Compound & Space group & measured & Method & Shear modulus [GPa] & Elastic modulus (E) [GPa] & Poisson ratio (ν) & Crystal density [g cm⁻³] & Incompressibility K [GPa] & Universal elastic anisotropy (AU) \\
\hline
tetragonal intermetallic Ba8In & I4/mmm, no. 139 & - & r2SCAN & 6.1 & 15.0 & 0.23 & 3.79 & 9.2 & 2.2 \\
hexagonal intermetallic Zr5AgIn3 & P6_3/mcm, no. 193 & - & r2SCAN & 55.2 & 141 & 0.27 & 7.64 & 103 & 0.25 \\
orthorhombic scandium platinum silicide (Sc4Pt7Si2) & Pbam, no. 55 & - & r2SCAN & 75.0 & 197 & 0.32 & 12.6 & 178 & 0.48 \\
rhombohedral rubidium hexafluoroarsenate & R-3, no. 148 & - & r2SCAN & 9.7 & 24.8 & 0.28 & 3.79 & 18.4 & 1.3 \\
orthorhombic iridium tetrafluoride & P2_12_12_1, no. 19 & - & r2SCAN & 26.0 & 65.3 & 0.25 & 7.10 & 44.4 & 0.52 \\
tetragonal platinum tin telluride (Pt6SnTe2) & I4mm, no. 107 & - & r2SCAN & 32.5 & 90.8 & 0.40 & 14.9 & 145 & 0.15 \\
tetragonal intermetallic HfPd5Cu2 & I4/mmm, no. 139 & - & r2SCAN & 68.4 & 182 & 0.33 & 12 & 183 & 1.4 \\
tetragonal strontium phosphide & I-42d, no. 122 & Sr3P2 (phase not stated): density 2.68 g/cm³ & r2SCAN+rVV10 & 24.3 & 59.9 & 0.23 & 3.59 & 37.6 & 0.35 \\
triclinic RbPrHP3O10 & P-1, no. 2 & - & r2SCAN & 23.1 & 57.7 & 0.25 & 3.57 & 33.7 & 1.2 \\
Ti3AuAl2 & Cmmm & - & r2SCAN & 67.9 & 173 & 0.27 & 6.68 & 128 & 1.4 \\
orthorhombic intermetallic Ti6InAl5 & Immm, no. 71 & - & r2SCAN & 75.7 & 185 & 0.22 & 4.49 & 111 & 0.73 \\
orthorhombic intermetallic CrFe5Al6 & Cmmm, no. 65 & - & r2SCAN & 63.6 & 162 & 0.27 & 5.24 & 114 & 4.5 \\
hexagonal intermetallic Nb2RuZn3 & P6_3/mmc, no. 194 & - & r2SCAN & 76.8 & 201 & 0.31 & 8.96 & 176 & 0.30 \\
rhombohedral lanthanum tin bismuth telluride (La8SnBi4Te3) & R-3m, no. 166 & - & r2SCAN+rVV10 & 30.7 & 77.7 & 0.26 & 7.19 & 55.0 & 2.0 \\
tetragonal intermetallic NbVRu & P4/nmm, no. 129 & - & r2SCAN & 55.0 & 153 & 0.39 & 9.02 & 225 & 1.1 \\
tetragonal intermetallic La2CuAuAl6 & P4mm, no. 99 & - & r2SCAN & 55.9 & 139 & 0.24 & 5.75 & 88.6 & 0.27 \\